non-crystalline SiO2 with 4.1 surface OH groups per square nanometer, reaction [C2H3O2]* + MoOCl4 → Cl* + [C2H3O2]MoOCl3 at a full inhibitor layer of acetic acid (bound by AcOH + OH* → C2H3O2* + H2O; 3.4 per nm²), less one molecule per cell,, A = 1.45 nm² per cell | r2SCAN+rVV10 (remark: not checked against measurements; from a constrained structure, not a true saddle; one patch of a glass that a learned potential made; the slab has a lower form) | transition-state energy (relative to the separated reactants): 0.96 eV | activation barrier (from the adsorbed state): 1.93 eV
Cu2O(100) with 5.6×10¹⁴ cm⁻² bridging OH (copper native oxide model), reaction MoOCl4 → MoOCl3* + Cl*, A = 1.43 nm² per cell | HSE06-D3(BJ)//r2SCAN+rVV10 (remark: r2SCAN+rVV10 missed its lab check on barriers; a spin crossing wasn't calculated; its electronic state is in doubt) | transition-state energy (relative to the separated reactants): -2.15 eV
bare Cu(111), reaction CHO2* + H2O → HCOOH + OH* at a full inhibitor layer of HCOOH (bound by HCOOH → CHO2* + ½ H2; 6.7 per nm²), 1.48 nm² cell | r2SCAN+rVV10 (remark: this method missed its lab check on layers' densities and losses) | transition-state energy (relative to the separated reactants): -0.21 eV | reaction energy (from the separated reactants to the adsorbed products): -0.22 eV | reaction energy (from the separated reactants to the separated products): 0.32 eV | desorption energy of the gaseous product: 0.53 eV
NH2/NH-terminated amorphous Si3N4 (4.3 NH2/nm², 4.3 NH/nm²), reaction [C2H3O2]* + Mo(cht)(CO)3 → [C2H3O2]Mo(cht)(CO)2* + CO (Mo(cht)(CO)3 = tricarbonyl(cycloheptatriene)molybdenum) at a full inhibitor layer of acetic acid (bound by AcOH + NH2* → C2H3O2* + NH3; 4.3 per nm²), less one molecule per cell,, A = 1.16 nm² per cell | r2SCAN+rVV10 (remark: not checked against measurements; an unconfirmed saddle; its edge-sharing tetrahedra may be unusually reactive; one patch of a glass that a learned potential made; the slab has a lower form) | transition-state energy (relative to the separated reactants): 0.72 eV | activation barrier (from the adsorbed state): 1.58 eV
non-crystalline HfO2 with 6.7 surface OH groups per square nanometer, reaction O-[C4H12NSi]* + Hf(MeCp)2Me(OMe) → O-Hf(MeCp)2(OMe)* + [C4H12NSi]Me (Hf(MeCp)2Me(OMe) = methoxo(methyl)bis(methylcyclopentadienyl)hafnium) at a full inhibitor layer of bis(dimethylamino)dimethylsilane (bound by SiMe2(NMe2)2 + H* → SiC4H12N* + C2H7N; 1.7 per nm²), less one molecule per cell,, A = 1.19 nm² per cell | r2SCAN+rVV10 (remark: not checked against measurements; an unconfirmed saddle; one patch of a glass that a learned potential made; other bonds change too) | transition-state energy (relative to the separated reactants): 1.58 eV | activation barrier (from the adsorbed state): 2.97 eV
bare W(110), reaction [C4H10N]* + MoCl5 → Cl* + [C4H10N]MoCl4* at a full inhibitor layer of butylamine (bound by BuNH2 → C4H10N* + ½ H2; 6.1 per nm²), less one molecule per cell,, 1.48 nm² cell | optB88-vdW//r2SCAN+rVV10 (remark: not checked against measurements; the top may be a constrained point on the way into the layer) | transition-state energy (relative to the separated reactants): -0.90 eV
FSG (SiOF) with 7 at.% F (modeled as Si36F8O68), reaction Si-O + H2 → Si-H + H-O of one molecule with one Si-O bond, one site picked for a low-lying product, d(Si–O) = 1.63 Å, ∠Si–O–Si = 123°, attacked Si bound to 4 O, leaving O to 2 Si | PBE0-D3(BJ) on r2SCAN+rVV10 geometries (remark: barely checked against measurements; the glass is a bond-switching model; probably about 0.2 eV too low, to judge by coupled cluster on molecules) | transition-state energy (relative to the free gas and the empty glass): 2.18 eV | activation barrier (from the molecule's lowest state beside the bond): 2.22 eV
clean ruthenium (0001) surface, reaction Hf(OtBu)4 → Hf(OtBu)3* + OtBu* (Hf(OtBu)4 = tetrakis(tert-butoxo)hafnium) at a full inhibitor layer of pyridine (bound by pyridine → pyridine*; 2.5 per nm²), A = 1.57 nm² per cell | r2SCAN+rVV10 (remark: not checked against measurements; the inhibitors move aside, over an unknown barrier) | transition-state energy (relative to the separated reactants): 0.71 eV | activation barrier (from the adsorbed state): 1.94 eV | shift of the transition-state energy by the inhibitor (inhibited less uninhibited surface, each at its best site): 3.15 eV | reaction energy (from the separated reactants to the adsorbed products): -0.04 eV
SiBCN glass (H atomic fraction 8%, model stoichiometry Si28B24N54C8H10), reaction B-C + H2O → B-OH + H-C of one molecule with one B-C bond, lowest-lying among such bonds considered | r2SCAN+rVV10 (remark: barely checked against measurements; the glass is a bond-switching model; this glass's gap and easiest reactions may be those of defects; probably about 0.2 eV too low, to judge by coupled cluster on molecules; the molecule may have easier ways to react) | transition-state energy (relative to the free gas and the empty glass): -0.11 eV
bare TiN(100) surface, reaction RuCp2 → C10H9Ru* + H* (by C-H scission, on the surface's metal atoms; RuCp2 = bis(cyclopentadienyl)ruthenium) at a full inhibitor layer of aniline (bound by aniline → C6H6N* + ½ H2; 4.5 per nm²), less one molecule per cell,, A = 1.78 nm² per cell | r2SCAN+rVV10 (remark: not checked against measurements; an unconfirmed saddle) | transition-state energy (relative to the separated reactants): -0.09 eV | activation barrier (from the adsorbed state): 1.27 eV | shift of the transition-state energy by the inhibitor (inhibited less uninhibited surface, each at its best site): -0.83 eV
non-crystalline Al2O3 with 7.2 surface OH groups per square nanometer, reaction [C5H9O2]* + MoCl5 → Cl* + [C5H9O2]MoCl4* at a full inhibitor layer of pivalic acid (bound by tBuCOOH + OH* → C5H9O2* + H2O; 3.6 per nm²), A = 1.11 nm² per cell | optB88-vdW//r2SCAN+rVV10 (remark: not checked against measurements; from a constrained structure, not a true saddle; one patch of a glass that a learned potential made; the slab has a lower form) | transition-state energy (relative to the separated reactants): 3.07 eV | activation barrier (from the adsorbed state): 3.64 eV
hydroxylated m-ZrO2(-111) with 4.5 × 10¹⁴ bridging OH/cm², reaction O-H* + MoO2Cl2 → O-MoO2Cl* + HCl at a full inhibitor layer of acetylacetone (enol) (bound by Hacac + OH* → C5H7O2* + H2O; 3.0 per nm²), A = 1.33 nm² per cell | HSE06-D3(BJ)//r2SCAN+rVV10 (remark: not checked against measurements) | transition-state energy (relative to the separated reactants): 0.36 eV | activation barrier (from the adsorbed state): 1.19 eV | shift of the transition-state energy by the inhibitor (inhibited less uninhibited surface, each at its best site): 2.69 eV | reaction energy (from the separated reactants to the adsorbed products): -0.59 eV | reaction energy (from the separated reactants to the separated products): -0.08 eV